Calculated properties

TeSe5 (#5), +1.5% biaxial strain in the (010) plane, indexed on the ordered cell
functional: optB88-vdW
calculated width of the largest electronic gap close to EF: 0.227 eV
calculated highest occupied to lowest unoccupied eigenvalue gap: 0.227 eV

quartz (silica) (#154), (0001)-oriented surface, t_film = 7.3 Å
functional: DFT (PBE)
surface energy: 2.2 J/m²
measured: SiO2 (quartz, P3121): mean surface energy = 0.78 J/m² (powder)

ordered CdS0.75Se0.25 (#38)
functional: DFT (PBE)
calculated width of the largest electronic gap close to EF: 0.786 eV
calculated highest occupied to lowest unoccupied eigenvalue gap: 0.786 eV

Hf2ZrTi3N6 (P2/m)
functional: MACE-MPA-0 (machine-learned potential)
formation enthalpy: -1.7 eV/atom

Ga8Se5Te3, sheet
functional: DFT (PBEsol)
remark: doubtful
CBM depth below vacuum: 3.9 eV

NaAlGe (P4/nmm), neutral Ge vacancy, 24-atom cell, from the pure elements
functional: DFT (PBE)
E_f: 1.4 eV

ThCoGa4 (Cmcm)
functional: DFT (r2SCAN)
density of states N(E) averaged over approximately EF ± 0.4 eV: 0.384 states/eV per atom

ordered NbAs0.25P0.75 (#5)
functional: MACE-MPA-0 (machine-learned potential)
GH: 104.8 GPa
Hill Young's modulus EH: 268.1 GPa
VRH Poisson's ratio: 0.280

CsTlIBr2 (P4/mmm)
functional: RPBE
density of states N(E) averaged over approximately EF ± 0.4 eV: 0.252 states/eV per atom

ZrMoS4 (#187), neutral Mo-on-Zr antisite defect (Mo_Zr), relative to the pure elements, supercell of 24 atoms
functional: DFT (LDA)
remark: doubtful: it includes the strain energy of another functional's geometry
E_f: 1.7 eV

ordered Ge0.25Si0.75(1 0 0) surface (#42), 11.7 Å layer with hydrogen surface passivation
functional: DFT (LDA)
IP: 4.4 eV

ordered SnSe1.25S0.75 (#8), N at the S position (N_S) (site 1 of 3), substituted fraction x = 1/6
functional: DFT (r2SCAN)
lattice constant a: 13.00 Å
lattice constant b: 7.305 Å
unit cell dimension c: 7.750 Å
mean dopant–neighbour distance over the 3 closest atoms: 2.151 Å
relative variation of the volume per atom: -2.906 %

HgTe (F-43m), (110) surface, 4.7 Å film
functional: DFT (PBE)
IP: 5.1 eV
measured: HgTe (F-43m): ionisation energy = 5.5 eV (photoelectric threshold)

TaNbCN (P3m1), neutral C vacancy (next to 6 Ta), 32-atom cell
functional: DFT (PBEsol)
density of states N(E) averaged over approximately EF ± 0.4 eV: 0.401 states/eV per atom

wurtzite magnesium oxide(10-10) surface, t_film = 14.3 Å
functional: DFT (PBEsol)
IP: 5.5 eV
measured: MgO (Fm-3m): ionisation energy = 6.7 eV (MIES)

Cd2SeS (Cm)
functional: PBEsol+D3
formation enthalpy: -0.6 eV/atom